formula & symmetry & system & functional & theoretical smallest direct gap [eV] & experiment \\
\hline
Cd3AsClI2 & Pm & on the lattice of Cd3SbClI2 & HSE12s & 1.615 & - \\
K1 Li1 Na1 Te4 V1 & I-4 & - & r2SCANh & 1.220 & - \\
CaMgO2 & Pmmn & +2.4% biaxial strain in the (001) plane & AM05 & 3.798 & - \\
ordered Hg0.5Zn0.5S0.25Te0.75 & Pm & - & hybrid DFT (HSE06) & 0.282 & - \\
GeSiO4 & Cmmm & - & hybrid DFT (HSE06) & 5.258 & - \\
Ag1 Ba1 Sc1 Se3 & Cmcm & - & DD-RSH-CAM & 2.437 & - \\
Y2ScInN4 & Cmmm & at 8 GPa & hybrid DFT (HSE06) & 1.868 & - \\
As1 Au1 Ca2 & R3m & using the Ba2AuAs cell parameters & GW (G0W0 from r2SCAN) & 1.940 & - \\
A-type La2O3 & - & +1.6% (10-10) biaxial strain & DFT (r2SCAN) & 4.366 & La2O3 (C-form, Ia-3): optical gap 5.6 eV (film, onset of strong absorption, UV absorption edge) \\
ScInW2O8 & P-3m1 & at 8 GPa & DFT (r2SCAN) & 2.475 & - \\
P4O2S2TeSe & Cm & - & rVV10 & 0.897 & - \\
C1 Cl1 O2 Pb1 & C2/m & +2% (010) biaxial strain & hybrid DFT (HSE06) & 4.418 & - \\
Cl6 Hg1 Pt1 & C2/m & -3% [001] uniaxial strain & RS-DDH & 3.146 & - \\
Cl4 In2 Na1 Tl1 & P2/m & - & DD-RSH-CAM & 2.856 & - \\
Cd1 Cl2 O2 Sn2 & C2/m & using the Sn2ZnO2Cl2 cell parameters & hybrid DFT (HSE06) & 3.033 & - \\
Ba2 S4 Si1 & P21/m & using the Sr2SiS4 cell parameters & hybrid DFT (HSE06) & 3.908 & - \\